r²SCAN run on barium vanadium sulfide (#22) finished: formation energy = -1.52 eV per atom
r²SCAN+rVV10 run on potassium tetrabromopalladate(II) (#12) finished: formation energy = -1.29 eV per atom; vs experiment: K2PdBr4 (P4/mmm): formation enthalpy = -908.8 kJ/mol
GGA-PBE run on Zr2Ni2GaSb (#115) finished: formation energy = -0.70 eV per atom
r²SCAN+rVV10 run on LuBiCl6 (#31) finished: formation energy = -1.88 eV per atom
r²SCAN run on Lu3Pt4Al7 (#71) finished: formation energy = -0.99 eV per atom
r²SCAN+rVV10 run on CoRuMoO6 (P42nm) finished: formation energy = -1.65 eV per atom
r²SCAN run on ThAl3 (#139) finished: formation energy = -0.15 eV per atom; vs experiment: ThAl3 (P63/mmc): formation enthalpy = -26.7 kcal/mol (298 K)
r²SCAN run on NaScTi2O6 (#148) finished: formation energy = -3.27 eV per atom
r²SCAN+rVV10 run on AgBiCl6 (#148) finished: formation energy = -0.76 eV per atom
r²SCAN+U run on MnP2O7 (#205) finished: formation energy = -2.18 eV per atom
r²SCAN run on Sm2Ru2O7 (Fd-3m) finished: formation energy = -2.41 eV per atom
r²SCAN run on AgNi2F6 (#14) finished: formation energy = -1.92 eV per atom
HSE run on YSF (P63/mmc) finished: formation energy = -3.20 eV per atom
r²SCAN run on brannerite-type magnesium metavanadate finished: formation energy = -2.66 eV per atom; vs experiment: formation enthalpy = -526.19 kcal/mol (298 K)
r²SCAN+U run on AlCr3O6 (#5) finished: formation energy = -2.62 eV per atom
r²SCAN run on RbLaTe4 (#125) finished: formation energy = -1.20 eV per atom
r²SCAN run on Fe2B7 (#12) finished: formation energy = -0.10 eV per atom
r²SCAN+U run on iron(III) fluoride (#5) finished: formation energy = -2.58 eV per atom; vs experiment: FeF3 (trigonal, R-3c): formation enthalpy = -1042 kJ/mol, or -2.7 eV/atom
r²SCAN run on RbZnSb (#194) finished: formation energy = -0.51 eV per atom
r²SCAN run on EuGeSbO6 (P312) finished: formation energy = -2.16 eV per atom
GGA-PBE run on LiBePS4 (#82) finished: formation energy = -0.73 eV per atom
r²SCAN+D4 run on hypochlorous acid (#148) finished: formation energy = -0.40 eV per atom
r²SCAN+rVV10 run on CrMo2S4 (#12) finished: formation energy = -0.90 eV per atom
GGA-PBE run on BiMnO3 (C2/c) finished: formation energy = -1.39 eV per atom